Computed values

Task: estimate the PBE+D3(BJ) result for TiMo3S8 (space group P-6m2) (-3% biaxial strain in the (0001) plane, other dimensions held).
Answer: E$_{strained}$ − E$_{unstrained}$ 28.78 meV atom⁻¹ and average of the two in-plane principal stresses (tension taken as positive) -9.022 GPa

Q: What does MACE-MPA-0 (machine-learned potential) give for MgCdZn2S4 (space group P3m1) (+1.5% uniaxial strain along [0001])?
A: The E$_{strained}$ − E$_{unstrained}$ is 1.415 meV atom⁻¹ and the tension-positive uniaxial stress is 1.356 GPa.

Task: estimate the r2SCAN+rVV10 result for ZrGeTe (space group P4/nmm) (+2.4% uniaxial strain along [001], other dimensions held).
Answer: E$_{strained}$ − E$_{unstrained}$ 2.814 meV atom⁻¹ and tension-positive uniaxial stress 1.088 GPa

Q: What does PET-OMat-S (machine-learned potential) give for CrSb$_2$ (space group Fdd2) (ε$_{biax}$ = +3% in the (010) plane, all other strains zero)?
A: The E$_{strained}$ − E$_{unstrained}$ is 14.61 meV atom⁻¹ and the average of the two in-plane principal stresses (tension taken as positive) is 3.265 GPa.

Task: estimate the PET-OMAD-S (machine-learned potential) result for NiCu$_2$Zn (space group P4/mmm) (+3% axial strain in the [001] direction).
Answer: E$_{strained}$ − E$_{unstrained}$ 3.817 meV atom⁻¹ and tension-positive uniaxial stress 3.657 GPa

Task: estimate the PET-OMAD-S (machine-learned potential) result for CuPt-ordered InAlP2 (space group R3m) (-3% biaxial strain in the (0001) plane).
Answer: E$_{strained}$ − E$_{unstrained}$ 19.81 meV atom⁻¹ and average of the two in-plane principal stresses (tension taken as positive) -4.815 GPa

Q: What does PW91 give for Ta$_2$O$_5$ (space group Cmmm) (uniaxial ε_[010] = +2.4%, ε$_⊥$ = 0)?
A: The E$_{strained}$ − E$_{unstrained}$ is 8.691 meV atom⁻¹ and the tension-positive uniaxial stress is 8.063 GPa.

Task: estimate the GFN1-xTB (tight binding) result for Al$_2$PAs (space group P$\bar{4}$m2) (-2.4% biaxial strain parallel to (001)).
Answer: E$_{strained}$ − E$_{unstrained}$ 7.772 meV atom⁻¹ and average of the two in-plane principal stresses (tension taken as positive) -2.490 GPa